Simulation summary

Within transition-state theory on r²SCAN+rVV10, HfCl4 adsorbed on a full inhibitor layer of 1,3-dimethylimidazol-2-ylidene (bound by IMe + H* → C5H9N2*; 0.8 per nm²) on amorphous HfO2 with 6.7 OH per nm² (1.19 nm² cell, gas at 10 Pa) (remark: not checked against measurements; one patch of a glass that a learned potential made; with estimated vibrations) is found to have a log10 θeq of the intact molecule at 250 °C, neglecting reactions of 0.0. HfCl4 adsorbed on a full inhibitor layer of 1-hexene (bound by BuCHCH2 → C6H11* + ½ H2; 4.4 per nm²) on bare Ru(0001) (1.57 nm² cell, gas at 10 Pa) was studied in transition-state theory on r²SCAN+rVV10 (remark: not checked against measurements; with estimated vibrations), where its log10 θeq of the intact molecule at 250 °C, neglecting reactions equals -8.6. Tricarbonyl(trimethylenemethane)ruthenium adsorbed on a full inhibitor layer of (dimethylamino)dimethyl(3,3,3-trifluoropropyl)silane (bound by SiMe2(C2H4CF3)(NMe2) + H* → SiC5H10F3* + C2H7N; 2.1 per nm²) on amorphous SiO2 surface with an OH density of 4.1 nm⁻² (cell footprint 1.45 nm², gas pressure set to 10 Pa) was studied in transition-state theory on r²SCAN+rVV10 (remark: not checked against measurements; one patch of a glass that a learned potential made; the slab has a lower form; with estimated vibrations), where its log10 θeq of the intact molecule at 250 °C, neglecting reactions equals -8.3. Within transition-state theory on optB88-vdW//r²SCAN+rVV10, SiH3(NSi2H6) adsorbed on a full inhibitor layer of aniline (bound by aniline → C6H6N* + ½ H2; 4.5 per nm²), less one molecule per cell, on clean (100) surface of TiN (cell footprint 1.78 nm², gas pressure set to 10 Pa) (remark: not checked against measurements; with estimated vibrations) is found to have a log10 θeq of the intact molecule at 250 °C, neglecting reactions of -4.7. Tricarbonyl(trimethylenemethane)ruthenium adsorbed on a full inhibitor layer of HCOOH (bound by HCOOH → CHO2* + ½ H2; 6.7 per nm²) on clean Cu(111) (cell footprint 1.48 nm², gas pressure set to 10 Pa) was studied in transition-state theory on r²SCAN+rVV10 (remark: not checked against measurements; with estimated vibrations), where its log10 θeq of the intact molecule at 250 °C, neglecting reactions equals -9.1. Tetrakis(dimethylamido)hafnium adsorbed on a full inhibitor layer of FC6H4NH2 (bound by FC6H4NH2 → C6H5NF* + ½ H2; 2.7 per nm²), less one molecule per cell, on bare W(110) (1.48 nm² cell, gas at 10 Pa) was studied in transition-state theory on rev-vdW-DF2//r²SCAN+rVV10 (remark: not checked against measurements; with estimated vibrations), where its log10 θeq of the intact molecule at 250 °C, neglecting reactions equals -10.4. H2 adsorbed on amorphous Al2O3 with adsorbed O-Ru(EtCp)* (OH density 7.2 per nm²) from the reaction of Ru(EtCp)(NC4H4) with O-H* that releases pyrrole (C4H4NH) (cell footprint 1.11 nm², gas pressure set to 10 Pa) was studied in transition-state theory on ωB97M-V//r²SCAN+rVV10 (remark: not checked against measurements; one patch of a glass that a learned potential made; the precursor's own reaction is doubtful; the reference surface relaxed to a lower form; the slab has a lower form), where its log10 θeq of the intact molecule at 250 °C, neglecting reactions equals -8.3. Tricarbonyl(trimethylenemethane)ruthenium adsorbed on a full inhibitor layer of aniline (bound by aniline → C6H6N* + ½ H2; 3.9 per nm²), less one molecule per cell, on (110)-oriented Mo with a (2×1) superstructure of O in threefold hollows (one O per two surface Mo atoms) (cell footprint 1.82 nm², gas pressure set to 10 Pa) was studied in transition-state theory on rev-vdW-DF2//r²SCAN+rVV10 (remark: not checked against measurements; with estimated vibrations), where its log10 θeq of the intact molecule at 250 °C, neglecting reactions equals -9.9. Within transition-state theory on r²SCAN+rVV10, HfCl4 adsorbed on a full inhibitor layer of pinacolborane (bound by HBpin + H* → BC6H12O2* + H2; 1.7 per nm²), less one molecule per cell, on non-crystalline Si3N4 with 4.3 surface NH2 and 4.3 surface NH per square nanometer (cell footprint 1.16 nm², gas pressure set to 10 Pa) (remark: not checked against measurements; one patch of a glass that a learned potential made; the slab has a lower form; with estimated vibrations) is found to have a log10 θeq of the intact molecule at 250 °C, neglecting reactions of 0.0.